Computed values

Cs4Ag5O10 in P2/m was studied in DFT (r2SCAN), where its density equals 5.17 g/cm³, its energy above competing phases equals 58 meV/atom, its cohesive energy equals 3.00 eV/atom and its states at Fermi level equals 0.47 per eV per atom.
cubic Al1 Nb1 Ni1 in F-43m was studied in DFT (PBE), where its density equals 6.15 g/cm³, its energy above competing phases equals 77 meV/atom, its cohesive energy equals 5.43 eV/atom and its states at Fermi level equals 0.02 per eV per atom.
Within r²SCAN+rVV10, orthorhombic Cd3 Se4 Tl2 in Ibam is found to have a density of 6.92 g/cm³ and a cohesive energy of 2.74 eV/atom.
Within DFT (r2SCAN), RbDy2CuSe4 in Cmcm is found to have a density of 6.25 g/cm³ and an energy above competing phases of -21 meV/atom.
Within DFT (r2SCAN), orthorhombic Ca2 Co2 Ga1 Si3 in Amm2 is found to have a density of 4.27 g/cm³, an energy above competing phases of 152 meV/atom, a cohesive energy of 4.21 eV/atom and a states at Fermi level of 0.57 per eV per atom.
rhombohedral Cr1 O3 V1 in R32 was studied in r²SCAN+U, where its density equals 5.04 g/cm³ and its energy above competing phases equals 12 meV/atom.
Within DFT (r2SCAN), monoclinic F6 Mn1 Sc1 in C2/m is found to have a density of 2.38 g/cm³, an energy above competing phases of 40 meV/atom and a cohesive energy of 5.08 eV/atom.
cubic antiperovskite Ca3GeO in Pm-3m was studied in DFT (PBE), where its density equals 3.27 g/cm³, its energy above competing phases equals -12 meV/atom, its cohesive energy equals 4.08 eV/atom and its states at Fermi level equals 0.00 per eV per atom.
trigonal Cl6 Tc1 V1 in P-31m was studied in r²SCAN+U, where its density equals 2.75 g/cm³.
cubic Cl1 Cu3 S1 in Pm-3m was studied in DFT (r2SCAN), where its density equals 5.03 g/cm³ and its cohesive energy equals 3.35 eV/atom.
tetragonal Co1 F5 K1 in P4/m was studied in r²SCAN+U, where its density equals 3.13 g/cm³.
KVBr3 in P63/mmc was studied in r²SCAN+U, where its density equals 3.65 g/cm³ and its energy above competing phases equals 10 meV/atom.
MnFeCo3 in I4mm was studied in DFT (r2SCAN), where its density equals 8.26 g/cm³, its energy above competing phases equals -7 meV/atom, its cohesive energy equals 4.58 eV/atom and its states at Fermi level equals 0.46 per eV per atom.
Within DFT (PBE), tetragonal Co1 Zr2 in I4/mcm is found to have a density of 7.25 g/cm³, an energy above competing phases of -10 meV/atom, a cohesive energy of 6.07 eV/atom and a states at Fermi level of 1.34 per eV per atom.
Within DFT (PBE), tetragonal KCoF3 (potassium cobalt fluoride) in P4/mmm is found to have a density of 3.72 g/cm³, a cohesive energy of 4.05 eV/atom and a states at Fermi level of 0.80 per eV per atom. As measured, KCoF3 (cubic perovskite, Pm-3m) has a density of 3.821 g/cm³ (298 K, X-ray density).
Within r²SCAN+U, trigonal MnF2 (manganese(II) fluoride) in P-3m1 is found to have a density of 3.76 g/cm³ and an energy above competing phases of 105 meV/atom. In the lab, MnF2 (tetragonal, P42/mnm) shows a density of 3.93 g/cm³.